CCSD(T)//ωB97X-D3(BJ) gives C2F5CH=CH2(g) dissociating to CF3CF2CHCH(g) and H(g) (parent molecule: 3,3,4,4,4-pentafluoro-1-butene) (remark: not checked against measurements) a 0 K bond dissociation energy of 4.79 eV.
harmonic transition-state theory on r2SCAN+rVV10//rev-vdW-DF2 gives the reaction HCHO* → HCO* + H* on Mo(110) precovered with 6.2 Br per nm² (1.12 nm² cell) (remark: the same calculation in rev-vdW-DF2 missed its lab check on clean surfaces' barriers) a log10 k_fwd (s⁻¹) at 200 °C of 10.9, a log10 k_fwd (s⁻¹) at 300 °C of 11.3, a log10 k_fwd (s⁻¹) at 400 °C of 11.6 and a log10(k_rev/s⁻¹) at 300 °C, per site at unit coverages of 2.9.